Simulation summary

crystal, symmetry, case, method, E_surf [J m⁻²]
tetragonal WSi (110), #129, -, r²SCAN, 2.47
rhombohedral Zr2Ti3Os (20-25), #166, -, r²SCAN, 2.35
orthorhombic Y3Ni2Zn9 (100), #71, spin-unpolarized, r²SCAN, 1.34
tetragonal CsI2 (118), #139, -, r2SCAN+rVV10, 0.17
Ti4Co4Ge7, I4/mmm, "(310) surface, no spin", r²SCAN, 1.74
Nb3S4, P63/m, (10-10) surface, r²SCAN, 0.80
monoclinic AgZnGaS3 (20-1), #8, -, r²SCAN, 0.51
monoclinic Ge4SiSe6 (31-2), #9, -, r2SCAN+rVV10, 0.29
cubic Mo3Ir (221), #223, -, PBEsol, 3.24
triclinic Ag2CdSiSeS3 (101), #1, -, r²SCAN, 0.37
tetragonal Ta4GaSi (112), #124, -, r²SCAN, 2.55
La5SbTe4, I4/mmm, (110) surface, r2SCAN+rVV10, 0.61
hexagonal Zr5CuSb3 (0001), #193, -, r²SCAN, 1.47
Nb5Ge4, Pnma, (100) surface, r²SCAN, 1.62
Sc3MgC, Pm-3m, (310) surface, r²SCAN, 1.49
monoclinic Ga3BN4 (10-1), #8, -, r2SCAN+rVV10, 1.87